First-principles data

Within HSE06, PbSiO4 (I41/amd) is found to have a calculated band gap of 1.93 eV. K2Au (Pnma) was studied in r²SCAN, where its net moment equals 0.00 μB per atom. AlSnSbO6 (P312) was studied in r²SCAN, where its hole mass in the heaviest direction equals 23.52 mₑ, its holes' distance to the next band at their edge equals 0.48 eV, its least vertical distance from the electrons' band to the next, near its edge equals 4.68 eV and its holes' least distance to the next band, among the states near their edge equals 0.00 eV. Within r2SCAN, of the electrons alone, at long wavelengths, cubic perovskite CsMgF3 is found to have a refractive index of 1.540 and a birefringence of 0.000.